Computed values

- amorphous Ta2O5-BaO (molar ratio 36.1:63.9): r2SCAN with HSE06's shift (remark: a learned potential made the glass) calculated band gap energy by the Tauc method 5.32 eV, refractive index n at λ = 633 nm 1.892